Computed values

At the HSE06 on r2SCAN geometries level, a Ga atom (neighbours O at 1.83, 1.86, 1.88 and 1.89 Å; nearest metal Ga at 2.85 Å; 1.79 Å from the defect) at an O vacancy (charge +1; the missing O was bonded to 3 Ga; nearest metals Ga at 1.8 Å, Ga at 1.8 Å, Ga at 1.9 Å, Ga at 3.4 Å and Ga at 3.5 Å) in a-Ga2O3 (remark: not checked against measurements; a learned potential made the glass; this method's Ga and In couplings were 30 to 70% too small in two measured radicals; the isotropic part lacks core polarization; this form is never the stable one in HSE06) shows an isotropic ⁶⁹Ga hyperfine coupling of 34.5 MHz, a principal ⁶⁹Ga hyperfine value (smallest in size) of 26.5 MHz, a principal ⁶⁹Ga hyperfine value (middle in size) of 28.9 MHz and a principal ⁶⁹Ga hyperfine value (largest in size) of 48.2 MHz.
At the a collision-limit estimate on ωB97M(2)//PBE0-D3(BJ) level, the gas-phase reaction Si(NMe2)3(OMe) → Si(NMe2)2(OMe) + NMe2 (remark: not checked against measurements) shows a log10 of an upper bound on the high-pressure rate constant in s⁻¹ (200 °C) of -26.2, a log10 of an upper bound on the high-pressure rate constant in s⁻¹ (300 °C) of -18.1 and a log10 of an upper bound on the high-pressure rate constant in s⁻¹ (400 °C) of -12.4.
At the ωB97M-V//ωB97X-D3(BJ) level, the gas-phase dissociation Sn(iPr)(NMe2) → Sn(iPr) + NMe2 (remark: not checked against measurements) shows a bond dissociation energy at 0 K of 2.69 eV.
At the DFT-r2SCAN level, an In atom (neighbours O at 2.05, 2.09, 2.17, 2.22 and 2.23 Å; nearest metal Ga at 3.08 Å; 4.29 Å from the defect) at an O vacancy (charge +1; the missing O was bonded to 2 Ga and 1 Zn; nearest metals Ga at 1.8 Å, Ga at 1.8 Å, Zn at 2.7 Å, Ga at 3.5 Å and Zn at 3.5 Å) in amorphous mixed oxide of indium, gallium and zinc in the atomic proportions 2:3:1 (remark: not checked against measurements; a learned potential made the glass; this method's Ga and In couplings were 30 to 70% too small in two measured radicals; the isotropic part lacks core polarization; this form is never the stable one in HSE06) shows an isotropic ¹¹⁵In hyperfine coupling of -34.8 MHz, a principal ¹¹⁵In hyperfine value (smallest in size) of -34.0 MHz, a principal ¹¹⁵In hyperfine value (middle in size) of -34.5 MHz and a principal ¹¹⁵In hyperfine value (largest in size) of -35.8 MHz.
According to ωB97X-D3(BJ), gaseous GeHEt2⁺ (singlet, cation of: diethylhydridogermanium) has a Ge-H distance (center to ligand) of 1.533 Å, a Ge-C distance (center to ligand) of 1.910 Å, a C-Ge-C angle of 123 degrees, a smallest C-Ge-H angle of 118 degrees and a largest C-Ge-H angle of 119 degrees.
According to RPBE on rescaled r2SCAN geometries, a suspended (101)-oriented film, 0.75 nm in thickness, of tetragonal Mo2N (I41/amd) (12 atomic layers, Mo termination top and bottom, bulk-truncated d_12 = 0.94 Å to the mixed Mo/N layer, 300 K, I ∥ [010]) (remark: not checked against measurements) has a ballistic conductance per width (Fermi level shifted by -0.2 eV) of 5.58 G₀/nm, a ballistic conductance per width (Fermi level shifted by -0.1 eV) of 5.31 G₀/nm, a ballistic conductance per width (Fermi level shifted by +0.1 eV) of 4.05 G₀/nm and a ballistic conductance per width (Fermi level shifted by +0.2 eV) of 3.66 G₀/nm.
According to ωB97M-V/SMD//B3LYP-D4, the first TS of Si-N bond scission by H3PO4 in aqueous solution (Si(NH2)2F-NHSiH3 cluster model of silicon nitride) (4 further explicit waters, etchant at 1 mol/L, associative path; at this point: Si-O forms) has a Si-N Wiberg bond order (bond to the leaving group) of 0.84, an intrinsic atomic orbital charge on the central Si of 1.89 e, an intrinsic atomic orbital charge on the leaving N of -1.20 e and a Si-O Wiberg bond order (forming bond) of 0.06.
At the PBE0-D3(BJ)//ωB97X-D3(BJ) level, the gas-phase DEA channel GeF4(PH3) + e⁻ → GeF3(PH3)⁻ (as loosely bound fragments) + F (remark: not checked against measurements) shows a thermochemical threshold energy at 0 K of 1.36 eV.
At the r2SCAN+rVV10 level, the reaction Cl* + SiMe3* → SiMe3Cl (ligand's removal by a reducing agent's fragment; following SiMe3Cl → SiMe3* + Cl*; the grafted Si is bonded to three W of the surface) on uncovered W(110) surface (in-plane supercell area 1.13 nm²) shows a Bader charge of the reacting Si atom at the transition state of 2.69 e and a Bader charge of the reacting Cl atom at the transition state of -0.75 e.
At the DD-RSH-CAM level, a F-on-O substitution (F(O)) in paratellurite (TeO2) (remark: the host's gap may be too wide; this method missed its lab check) shows a transition level above valence band (+1/-1) of 3.20 eV and a transition level below conduction band (+1/-1) of 1.73 eV.
At the ωB97M(2) with measured sublimation enthalpies level, the reaction 1/2 [RuF5]2(g) + 5/2 H2(g) → Ru(s) + 5 HF(g) (remark: the same calculation in ωB97M-V missed its lab check) shows a reaction enthalpy at 298 K of -4.51 eV.
At the rev-vdW-DF2//r2SCAN+rVV10 level, the reaction O-H* + HfCl4 → O-HfCl3* + HCl at a full inhibitor layer of bis(dimethylamino)dimethylsilane (bound by SiMe2(NMe2)2 + H* → SiC4H12N* + C2H7N; 2.0 per nm²) on amorphous TiO2 with 4.1×10¹⁴ OH/cm² (in-plane cell area 1.46 nm²) (remark: not checked against measurements; one patch of a glass that a learned potential made; the separated products may be too high) shows a reaction energy (from the separated reactants to the separated products) of -0.05 eV.